Simulation summary

r²SCAN+rVV10 predicts that a top Al atom (originally bonded to 5 F) carrying 1 NMe2 (the surface has 1 F fewer) on α-AlF₃ (11-20) surface (1.39 nm² surface cell) has a Bader charge on Al of 2.61 e, a total Bader charge of the ligands of -0.76 e, an outward displacement of the Al atom of 0.00 Å, a shortest bond length between the Al atom and the surface of 1.76 Å and a residual coordination number of the Al atom to the surface of 3.
transition-state theory on r²SCAN+rVV10 gives the reaction O-H* + Mo(NMe2)4 → O-Mo(NMe2)3* + HNMe2 (Mo(NMe2)4 = tetrakis(dimethylamido)molybdenum) on OH-covered wurtzite CoO(0001) (5.7 bridging OH/nm²) as a model for the native oxide on Co (1.40 nm² surface unit cell, gas-phase pressure of 10 Pa) (remark: this method missed its lab check on sticking probabilities; a spin crossing wasn't calculated; an electron probably moves on adsorption; includes a rearrangement of the surface) an activation energy of the reaction from the adsorbed state, from the local Arrhenius slope at 250 °C of 0.24 eV, a log10 of the first-order pre-exponential factor for reaction of the adsorbed species in s⁻¹ at 250 °C of 12.6 and a log k (base 10, k in s⁻¹) for the surface reaction from the adsorbed state at 250 °C of 10.3.
rev-vdW-DF2 gives cyclo[C(C)CCHCHCHCH]* + O* → cyclo[C(C)CCCHCHCH]* + OH* on Ru(10-15) a C-H bond length in the transition state (breaking bond) of 1.43 Å, a H-O bond length in the transition state (forming bond) of 1.24 Å, a magnitude of the TS imaginary frequency with the slab atoms held fixed of 1528 cm-1, a net Bader charge on the adsorbate in the activated complex of -1.88 e and a zero-point energy correction to the forward activation energy of -0.15 eV.
HSE06//r²SCAN+rVV10 predicts that the (101) surface of α-cristobalite SiO₂ with 4.9 single silanols per nm², after replacing 4.9 OH per nm² with Cl (1.63 nm² surface cell) has a HOMO level of the slab relative to vacuum of -9.26 eV and a CBM of the slab vs. vacuum of -1.52 eV.
ωB97M-V//PBE0-D3(BJ) gives the gas-phase reaction Hf(iBu)4 → Hf(iBu)3 + iBu (remark: not checked against measurements) a bond dissociation enthalpy, ΔH_298 of 334.7 kJ/mol, a Gibbs energy change on reaction at 298 K and 1 bar of 273 kJ/mol, a Gibbs energy change on reaction at 500 K and 1 bar of 229 kJ/mol and a Gibbs energy change on reaction at 700 K and 1 bar of 185 kJ/mol.
r2SCAN gives an O atom (bonded to 3 Ga; 3.21 Å from the defect) at interstitial H (charge -1; as a hydroxyl; nearest metals Ga at 2.4 Å, Ga at 2.5 Å, Ga at 2.5 Å, Ga at 2.6 Å and Ga at 2.9 Å) in glassy Ga₂O₃ (remark: such values missed their lab check; a learned potential made the glass; metals trap two of the electrons, and in HSE06 such forms are almost never as stable as charge +1) a ¹⁷O quadrupole coupling C_Q (eQV_zz/h) of 5.04 MHz and an electric field gradient asymmetry parameter of 0.19.
r²SCAN+rVV10 predicts that EtOH adsorbed on fluorinated monoclinic ZrO2(-111), with 18.0 F per nm² (intact molecule, surface coverage 0.75 nm^-2) (remark: not checked against measurements; the surface is metastable, as it has a lower form; a bond of the surface opens) has an E_ads (negative for stable adsorption) of -1.39 eV.
RPBE//r²SCAN+rVV10 predicts that the etch step *W + *OH + HCl(g) → *W-Cl + H2O(g) (HCl turning OH into H2O; once the site has reacted with 1 HCl) on W(110), with half a layer of O in threefold hollows (2×1) (1.13 nm² surface cell) (remark: not checked against measurements; a better way to the gas may need less) has a desorption energy of the volatile product of 0.03 eV.
HSE06 predicts that substitutional strontium (Sr_Si) in Si has a most positive stable charge state of 1 e.
ωB97M-V/SMD//B3LYP-D4 with no outer waters predicts that H₂O₂ in aqueous solution (singlet, protonated at O ×2; ligand, in any protonation state: peroxide) has a HOMO eigenvalue of -11.226 eV, a lowest unoccupied MO energy (orbital may be spatially diffuse) of 1.436 eV, a ΔG_solv (implicit solvent) of -37.8 kJ/mol and a total dipole moment of 2.77 D.
r2SCAN gives a Ga atom (neighbours O at 1.86, 1.87, 1.90, 1.95 and 2.17 Å; nearest metal In at 3.04 Å; 2.59 Å from the defect) at interstitial H (charge +1; as a hydroxyl; nearest metals Ga at 2.4 Å, Ga at 2.6 Å, Zn at 2.6 Å, Zn at 2.9 Å and Ga at 3.0 Å) in low-density a-InGaZnO₄ (ρ = 5.53 g/cm³) (remark: not checked against measurements; a learned potential made the glass; without the cell's charged background, about 0.2 eV higher per unit of positive charge; with the core hole its sign may differ) a ΔE_B(Ga 1s, initial state) with respect to the pristine-film Ga average of 0.22 eV and a defect-induced initial-state shift in the Ga 1s binding energy of the same atom of 0.57 eV.
PBEsol + Landauer transport predicts that the zinc impurity at a Σ13 (320)/[001] symmetric tilt grain boundary in face-centered cubic copper (Cu-site substitution, solute areal density 1.45 nm⁻²) (remark: the same calculation in r2SCAN missed its lab check on pure metals' clean boundaries; may not be converged) has a solute contribution to the specific grain boundary resistance of -0.006 fΩ m², a resistance-area product of 0.110 fΩ m², a mean electron reflectance of 11.4 % and a Landauer conductance per unit area of 1.034 ×10¹⁵ S/m².
r2SCAN gives S substituting for Al at the Σ5 (210)[001] symmetric tilt grain boundary in CsCl-type NiAl (one solute atom per 0.73 nm²) (remark: not checked against measurements; the host has moments that may be an artifact) a Δ(2γ_int) per solute atom in the Rice-Wang model, solute at its most stable site on either fracture surface (negative = embrittling) of -2.05 eV, a Δ(2γ_int), solute at its most stable site on either fracture surface of -0.45 J/m^2 and a fracture-surface segregation energy, lowest over the sites of both surfaces, relative to substitutional solute in bulk NiAl (negative = attractive) of -3.95 eV.
r2SCAN predicts that a hydrogen–gallium defect pair (Hᵢ–Ga_Hf) in monoclinic HfZrO₄ (space group Pc) (polar orthorhombic phase, Hf and Zr in alternate (001) planes, charge 0, C1 symmetry, local vibrational mode: the highest of 2, mainly a stretch of O-H) has a fractional contribution of the defect's hydrogen atom to the kinetic energy of the mode of 0.94 and a fraction of the mode's kinetic energy on one O atom 0.98 Å from the defect H atom of 0.06.
scalar-relativistic r²SCAN predicts that a single gas-phase pair of neutral W and Os atoms (lowest unrestricted SCF solution located) has a N↑ − N↓ at 1.3 Å separation of 2, a N↑ − N↓ at 1.4 Å separation of 2, a N↑ − N↓ at 1.5 Å separation of 2, a N↑ − N↓ at 1.6 Å separation of 2 and a N↑ − N↓ at 1.8 Å separation of 2.
r²SCAN+rVV10 predicts that oxygen vacancy near the a-Al₂O₃/a-InGaZnO₄ interface (1.6 Å into the amorphous InGaZnO4 from interface 2, total charge 0, reaction: the O vacancy + H2 → 2 H on its cations) (remark: one path at one site in one model; not checked against measurements) has an initial-state energy relative to the isolated neutral site and gas-phase H₂ of 0.52 eV, a transition-state energy relative to the isolated neutral site and gas-phase H₂ of 1.70 eV and an E_FS relative to neutral site + H₂(g) of 0.77 eV.
PBEsol gives Ni substituting for Si at the coincidence interface of Si-terminated NiSi2(111) with Ti-terminated TiN(111) (TiN strained -2.8% and -2.8% to fit a 7:12 surface-cell match at 10.9°, antisite density one per 0.88 nm²) (remark: the same calculation in r2SCAN missed its lab check; an idealized interface, with no sites tried inside the TiN; the conductor would break within itself first) a change in work of separation per antisite atom from the Rice–Wang model, antisite on the NiSi₂ fracture surface, negative for embrittlement of -0.01 eV.
r²SCAN on PBEsol geometries predicts that Rh on Ta's site at the 1/2⟨111⟩ screw dislocation in cubic Ta (space group Im-3m) (Burgers vector b = 1/2⟨111⟩, ξ = ⟨111⟩, linear defect density of 1 per 8.5 Å) (remark: this method missed its lab check; only the best place tried, as it's hardly bound or is repelled) has a dislocation binding energy E_b (E_b > 0 means attraction) of -0.05 eV.
r2SCAN gives K on Ga's site in zinc-blende GaAs (space group F-43m) an unpaired electron count at charge 0 of 0.0, an unpaired electron count at charge -1 of 1, an unpaired electron count at charge -2 of 0.0 and a μ_K in the PAW sphere at defect charge state q = -1 of 0.03 Bohr magnetons.
r2SCAN gives an oxygen–germanium defect pair (Oᵢ–Ge_Al) in alpha-Al₂O₃ (in the q = -3 charge state) a net Bader charge of one oxygen atom located 0.4 Å from the centre of the defect of -1.59 e, an average Bader charge of 2 Al atoms 1.7 Å from the defect center of 2.52 e, a net Bader charge of one oxygen atom located 1.8 Å from the centre of the defect of -1.66 e, a net Bader charge of one aluminum atom located 2.0 Å from the centre of the defect of 2.52 e, a net Bader charge of one oxygen atom located 2.3 Å from the centre of the defect of -1.61 e and a net Bader charge of one oxygen atom located 2.5 Å from the centre of the defect of -1.68 e.
LAK on r²SCAN geometries predicts that a Ga atom (bonded to 4 O; 3.48 Å from the defect) at an O vacancy holding one H (charge -1; as H on metal; the missing O was bonded to 1 Ga and 2 Zn; nearest metals Zn at 2.0 Å, Zn at 2.0 Å, Ga at 2.1 Å, In at 2.6 Å and Ga at 3.3 Å) in amorphous In-Ga-Zn oxide (In:Ga:Zn = 5:1:3) (remark: such values missed their lab check; a learned potential made the glass; metals trap two of the electrons, and in HSE06 such forms are almost never as stable as charge +1) has a C_Q (e²qQ/h) of ⁷¹Ga of 17.2 MHz.
HSE06 predicts that an O vacancy (charge +1; the missing O was bonded to 1 In, 1 Ga and 1 Zn; nearest metals Zn at 1.7 Å, Ga at 1.9 Å, In at 2.7 Å, Zn at 3.3 Å and Zn at 3.3 Å) in amorphous In-Ga-Zn oxide (In:Ga:Zn = 5:1:6) (remark: not checked against measurements; a learned potential made the glass; it may ionize in a larger cell) has an energy measured from the midpoint of the two neighbouring charge states' energies (never thermodynamically stable if positive) of 0.59 eV.
PBEsol on HSE06 geometries gives an oxygen–hydrogen defect pair (Oᵢ–Hᵢ) in β-Si₃N₄ (charge 0, spin 1/2, about C1 symmetry, nucleus: Si with 4 N at 1.72 to 1.74 Å, 3.04 Å from the atom with the most spin) (remark: this charge is never the stable one; the isotropic part lacks core polarization) a ²⁹Si isotropic hyperfine coupling constant of 2.54 MHz and an anisotropic ²⁹Si hyperfine constant b (A∥ = a + 2b) of -0.41 MHz.
PBE0-D3(BJ)/SMD//B3LYP-D4 gives the splitting of ZrF₃-OZr(OH)₃ (ZrO₂ model cluster) at the Zr–O bond by H₂O₂ (its O–O bond remaining unbroken) under aqueous conditions (3 extra explicit H2O, [etchant] = 1 M, incoming ligand coordinates to the metal first) (remark: this method missed its lab check; includes the metal's uptake of water; the metal may hold too few waters; forms with a further bridge, which can be much lower, were left out) a Gibbs free energy of the reactant complex relative to the separated reactants at 25 °C of -52.6 kJ/mol, a free energy of the Zr–O bond-forming transition state TS1 relative to the isolated reactants at 25 °C of -20.3 kJ/mol, a Gibbs free energy at 25 °C of intermediate Int1 (after the metal binds a new ligand other than water, before bond cleavage) referenced to the infinitely separated reactants of -45.1 kJ/mol, a TS2 free energy referenced to the free reactants (H-transfer step, T = 25 °C) of -45.1 kJ/mol, a Gibbs free energy change at 25 °C from the separated reactants to the second intermediate, with the bond intact and a new non-water ligand on the metal center of -78.6 kJ/mol and a relative Gibbs energy of IM3 (bond unbroken, new non-aqua ligand on the metal center, separated reactants = 0, 25 °C) of -81.7 kJ/mol.
r2SCAN gives an O atom (bonded to 3 In and 1 Zn; 3.02 Å from the defect) at an O vacancy (charge 0; the missing O was bonded to 2 In and 1 Ga; nearest metals Ga at 1.6 Å, In at 1.9 Å, In at 2.6 Å, In at 3.5 Å and In at 3.7 Å) in amorphous phase of In-Ga-Zn-O with 3:1:1 cation stoichiometry (remark: such values missed their lab check; a learned potential made the glass; it may ionize in a larger cell) a ¹⁷O quadrupole coupling C_Q (eQV_zz/h) of 2.58 MHz and an electric field gradient asymmetry parameter of 0.51.
PBEsol gives the band of the antisymmetric N-H stretch of weakly hydrogen-bonded NH2 bonded to Al and Hf (one mode per cell) at the reacting site after the step N-H* + Hf(NMe2)4 → N-Hf(NMe2)3* + HNMe2 on AlN(10-10) slab with a single H adsorbed on every top-layer N and a single NH₂ on every top-layer Al (cell area 0.9 nm²) (remark: the product may have lower forms) a bond length averaged over the stretching bonds of 1.034 Å.
scalar-relativistic MP2 gives a single gas-phase pair of neutral Ba and Re atoms (b = 0 trajectory on the lowest electronic state found, as a function of relative translational energy) (remark: not checked against measurements; lacks spin-orbit coupling, which matters here; far from CCSD(T), as second order isn't enough) an internuclear separation at closest approach for E = 3 eV of 1.921 Å and an internuclear separation at closest approach for E = 10 eV of 1.730 Å.
optB86b-vdW on r²SCAN geometries gives vacancy-assisted sodium migration in hexagonal WC (space group P-6m2) (substitutional on the W site, paired with V_W) (remark: not checked against measurements; activation energies built on it missed their lab check) an in-plane migration barrier, (001) plane of 3.68 eV, an upper bound on the migration barrier for three-dimensional diffusion of 4.17 eV and a highest saddle-point energy for solute jumps, relative to the most stable solute–vacancy pair of 1.12 eV.
HSE06 ΔSCF on r²SCAN+rVV10 geometries predicts that GaN(0001) with 3/4 ML of F (1 ML = one per top-layer Ga atom) (remark: its lab check passed, but had no case like this; the slab has an unscreened polarization field) has a bulk-like N 1s binding energy at about 6 Å depth (vacuum-level reference, calibrated using one measured line) of 404.29 eV.
r²SCAN + Landauer transport predicts that the Σ3 (110)/(114)[1-10] asymmetric tilt grain boundary in rock-salt TaC (remark: this method missed its lab check on pure metals' clean boundaries; may not be converged) has a resistance-area product of 1.63 fΩ m², a mean electron reflection probability for incidence from the (110) grain of 64.0 %, a mean electron reflection probability for incidence from the (114) grain of 62.6 % and a Landauer conductance per unit area of 0.3875 ×10¹⁵ S/m².
transition-state theory on r²SCAN+rVV10 with PBEsol's prefactor predicts that a single Rh adatom at a B-type step on Rh(111) with Mn in every other edge site (remark: this method missed its lab check on barriers; the adatom is metastable, as it's lower once it enters or rearranges the surface; the added element's arrangement is assumed) has a hopping rate per path for step descent at 25 °C of 1.8e-05 s⁻¹, a hopping rate per path for step descent at 100 °C of 0.049 s⁻¹, a hopping rate per path for step descent at 250 °C of 400 s⁻¹ and a hopping rate per path for step descent at 400 °C of 59000 s⁻¹.
ωB97M-V//ωB97X-D3(BJ) gives the Cl⁻ + Au(PF₃) dissociation channel of isolated AuCl(PF₃)⁻ (remark: not checked against measurements) a dissociation energy D_0 of 1.92 eV.